Simulation summary

SnCoCd2 (#194); HSE; calculated E_g 0.00 eV
MnRu (#166), in the NiMn lattice; HSE; calculated E_g 0.00 eV